Simulation summary

* N6 Ta3 Y1 (P2_1/m, monoclinic): DFT-r2SCAN E_form -1.38 eV/atom
* Cu2CdO4 (I41/a): DFT-r2SCAN E_form -0.87 eV/atom
* Ba2 Pd7 (R-3m, rhombohedral): DFT-r2SCAN E_form -0.46 eV/atom
* Sr2AlO3Br (P21/c): DFT-r2SCAN E_form -3.02 eV/atom
* La1 Te4 Y2 (Cmcm, orthorhombic): r2SCAN+rVV10 E_form -1.73 eV/atom
* Ba1 Zn2 (Imma, orthorhombic): r2SCAN+rVV10 E_form -0.20 eV/atom
* DyZnSn (P63/mmc): DFT-r2SCAN E_form -0.69 eV/atom
* Ca2Pd3Cu (R-3m): r2SCAN+rVV10 E_form -0.61 eV/atom
* Ag2 Cd1 Si1 Te4 (I-42m, tetragonal): DFT-HSE06 E_form -0.28 eV/atom
* Co1 O7 P2 Sr1 (P2_1/c, monoclinic): r2SCAN+U E_form -2.64 eV/atom
* O4 Sb1 Sc1 (P2_1/c, monoclinic): DFT-HSE06 E_form -2.41 eV/atom
* Co7 Pt1 Si16 (Fm-3m, cubic): DFT-r2SCAN E_form -0.41 eV/atom
* Ta2 Te3 (C2/m, monoclinic): optB86b-vdW E_form -0.34 eV/atom
* Br3 La4 S2 (P-3m1, trigonal): r2SCAN+rVV10 E_form -2.15 eV/atom
* As1 Ta3 Te3 (P6_3/m, hexagonal): DFT-r2SCAN E_form -0.46 eV/atom
* Zr5Ga6 (Cmmm): DFT-r2SCAN E_form -0.69 eV/atom
* Ce2ZrN3 (Immm): DFT-r2SCAN E_form -1.75 eV/atom
* Al1 Bi1 O3 (Pcca, orthorhombic): DFT-r2SCAN E_form -2.27 eV/atom
* O48 Pb1 Sr7 Ta16 (Cm, monoclinic): HSEsol E_form -3.13 eV/atom
* Nb1 O9 Rb1 Ti3 (Pmn2_1, orthorhombic): DFT-r2SCAN E_form -3.13 eV/atom
* Bi1 O5 Sr1 V1 (Pbca, orthorhombic): r2SCAN+U E_form -2.48 eV/atom
* Al1 Au11 Ca1 (C2/m, monoclinic): DFT-r2SCAN E_form -0.28 eV/atom
* Th2(CN2)N2 (P-3m1): DFT-r2SCAN E_form -1.47 eV/atom
* B4 La2 Rh5 (Fmmm, orthorhombic): DFT-r2SCAN E_form -0.76 eV/atom
* tetragonal Na3SbS4 (P-421c): r2SCAN+rVV10 E_form -0.94 eV/atom
* Ca3 O12 V5 (Ia-3d, cubic): DFT-r2SCAN E_form -2.94 eV/atom
* Na1 Se6 Sn3 (C2/m, monoclinic): DFT-r2SCAN E_form -0.57 eV/atom
* O5 Pb1 Ti2 (Pmmn, orthorhombic): DFT-r2SCAN E_form -2.80 eV/atom
* ordered AcCd0.5Zn0.5 (Fm-3m, cubic): DFT-r2SCAN E_form -0.29 eV/atom
* Ag24 O32 Rh1 Sb7 (P1, triclinic): DFT-r2SCAN E_form -0.72 eV/atom
* HeMg6Nb2Rh8 (Fmmm), no spin: DFT-r2SCAN E_form -0.33 eV/atom
* Be1 Ta6 Zr6 (Fd-3m, cubic), ISPIN = 1: DFT-r2SCAN E_form 0.06 eV/atom